With a mean-field microkinetic model on rev-vdW-DF2 (worse than guessing on published processes), we obtain for the Ni(acac)2/purge/AlI3/purge/H2/purge sequence for thermal ALD of NiAl on Al/Ni-terminated NiAl(110) (doses: 10 Pa for 2 s then 100 Pa for 10 s then 100 Pa for 10 s, with 5 s purges, acac: acetylacetonate) (remark: this model missed its lab check; the model has no sink for the precursor's carbon, so any that stays limits growth; saturation is unsure, as dense layers rebuild the surface; no growth of NiAl, with solid Al2O3 favoured; that may be false, as this functional puts deposition too far uphill; not yet steady) a net growth per cycle (GPC) of Al at 100 °C of 0.00 atoms/nm², a net growth per cycle (GPC) of Ni at 100 °C of 0.00 atoms/nm², a net growth per cycle (GPC) of Al at 200 °C of 0.013 atoms/nm², a net growth per cycle (GPC) of Ni at 200 °C of 0.00 atoms/nm², a net growth per cycle (GPC) of Al at 300 °C of 0.00 atoms/nm² and a net growth per cycle (GPC) of Ni at 300 °C of 0.00 atoms/nm².